Simulation summary

formula; space group; case; method; remark; result
ordered AgIn0.5Ga0.5S0.5Se1.5; P1; -; DFT-LDA; doubtful: the gap is so narrow that the bands may be crossed or inverted; computed smallest direct gap 0.080 eV
Y6BiO12; R-3; -3% equibiaxial strain in (11-20); GGA-PBEsol; -; lowest zone-centre optic mode frequency (negative when imaginary) 117.4 1/cm
ordered Ge0.625Si0.375; R3m; uniaxial strain ∥ [11-20]: +2.4%, transverse dimensions constant; HSE06 hybrid DFT; -; "mean nearest-neighbour distance 2.414 Å; shortest Si–neighbor distance in the first coordination shell 2.408 Å; maximum first-shell Si–neighbour separation r_max 2.444 Å"
NbPd2Cu; P4/mmm; -; HSE06 hybrid DFT; -; heat of formation -0.10 eV per atom